With optB88-vdW, we obtain for Hf3Ti3Mo2N4 (C2) (remark: doubtful: it includes the strain energy of another functional's geometry) a ΔH_mix relative to Ti3MoN2 (Imm2) and Hf3MoN2 (Imm2) of -0.240 meV per atom.